First-principles data

crystal  space group  case  functional  remark  result
orthorhombic MnCoPdNi (110) surface  Pmm2  4.2 Å thick film  DFT (PBEsol)  -  density of electronic states g(E) within roughly 0.2 eV on either side of the Fermi level 1.114 states/eV per atom; near-EF spin polarization -62.82 %; highest spin moment of any atom 3.703 μ_B
Ru2Rh  Cmcm  (001) surface, 6.4 Å film  DFT (PBEsol)  -  density of electronic states g(E) within roughly 0.2 eV on either side of the Fermi level 1.394 states/eV per atom
orthorhombic ordered RuP0.5As0.5 (010) surface  Pmc2_1  6.5 Å thick film  DFT (PBE)  -  density of electronic states g(E) within roughly 0.2 eV on either side of the Fermi level 0.609 states/eV per atom
tetragonal YB2C2 (101) surface  P4/mbm  7.3 Å thick film  DFT (PBE)  -  density of electronic states g(E) within roughly 0.2 eV on either side of the Fermi level 0.255 states/eV per atom
orthorhombic NiSi (010) surface  Pmmn  6.5 Å thick film  DFT (PBEsol)  -  density of electronic states g(E) within roughly 0.2 eV on either side of the Fermi level 0.347 states/eV per atom
Cu3SbSe4  I-42m  (100) surface, 8.4 Å film  DFT (PBEsol)  -  density of electronic states g(E) within roughly 0.2 eV on either side of the Fermi level 0.684 states/eV per atom
NaTl-type NaIn (001) surface  -  5.6 Å thick film  DFT (PBE)  -  density of electronic states g(E) within roughly 0.2 eV on either side of the Fermi level 0.629 states/eV per atom
δ2-MoN  -  -  DFT (PBE)  -  density of electronic states g(E) within roughly 0.2 eV on either side of the Fermi level 0.798 states/eV per atom; ⟨vF⟩ 3.645 10⁵ m/s
orthorhombic ordered W0.5Mo0.5  Cmmm  -  rVV10  -  density of electronic states g(E) within roughly 0.2 eV on either side of the Fermi level 0.530 states/eV per atom; ⟨vF⟩ 7.588 10⁵ m/s
Pr  P63/mmc  (0001) surface, 8.3 Å film  DFT (PBEsol)  doubtful  density of electronic states g(E) within roughly 0.2 eV on either side of the Fermi level 6.225 states/eV per atom; near-EF spin polarization 57.26 %
CuSn4  Ccce  -  DFT (PBE)  -  density of electronic states g(E) within roughly 0.2 eV on either side of the Fermi level 0.427 states/eV per atom
orthorhombic CoCuSi2  Pmn2_1  -  DFT (PBEsol)  -  density of electronic states g(E) within roughly 0.2 eV on either side of the Fermi level 0.335 states/eV per atom
WC-type TaC (11-20) surface  P-6m2  10.7 Å thick film  DFT (PBE)  -  density of electronic states g(E) within roughly 0.2 eV on either side of the Fermi level 0.612 states/eV per atom
TaN  -  (11-20)-oriented slab, ~7 Å thick  RPBE  -  density of electronic states g(E) within roughly 0.2 eV on either side of the Fermi level 0.529 states/eV per atom
tetragonal CoNiIn2  P4/mmm  -  DFT (PBE)  -  density of electronic states g(E) within roughly 0.2 eV on either side of the Fermi level 0.536 states/eV per atom; ⟨vF⟩ 4.784 10⁵ m/s; near-EF spin polarization -4.51 %; highest spin moment of any atom 0.614 μ_B
CrFe2  Fmmm  (001) surface, 17.8 Å film  DFT (PBEsol)  not the ground state  density of electronic states g(E) within roughly 0.2 eV on either side of the Fermi level 1.088 states/eV per atom; near-EF spin polarization 15.66 %; highest spin moment of any atom 1.986 μ_B
tetragonal CuZnAl4 (100) surface  I422  12.4 Å thick film  DFT (PBEsol)  -  density of electronic states g(E) within roughly 0.2 eV on either side of the Fermi level 0.403 states/eV per atom
monoclinic AgCu2Sn (010) surface  P2_1/m  6.7 Å thick film  revPBE  -  density of electronic states g(E) within roughly 0.2 eV on either side of the Fermi level 0.319 states/eV per atom
monoclinic ordered NiGe0.5Si0.5 (010) surface  P2_1/m  5.0 Å thick film  PW91  -  density of electronic states g(E) within roughly 0.2 eV on either side of the Fermi level 0.426 states/eV per atom
BaCu2Ga  R-3m  (11-20) surface, 8.7 Å film  DFT (PBEsol)  -  density of electronic states g(E) within roughly 0.2 eV on either side of the Fermi level 0.710 states/eV per atom
orthorhombic Sr2CuO3 (010) surface  Immm  3.9 Å thick film  DFT (PBEsol)  -  density of electronic states g(E) within roughly 0.2 eV on either side of the Fermi level 0.665 states/eV per atom
cubic ordered Cs0.25Rb0.75 (110) surface  Fm-3m  12.0 Å thick film  DFT (r2SCAN)  -  density of electronic states g(E) within roughly 0.2 eV on either side of the Fermi level 0.895 states/eV per atom
orthorhombic NbVAsP  Imm2  -  DFT (PBE)  -  density of electronic states g(E) within roughly 0.2 eV on either side of the Fermi level 0.331 states/eV per atom
hcp Pb  P6_3/mmc  -  SCAN  -  density of electronic states g(E) within roughly 0.2 eV on either side of the Fermi level 0.544 states/eV per atom; ⟨vF⟩ 11.58 10⁵ m/s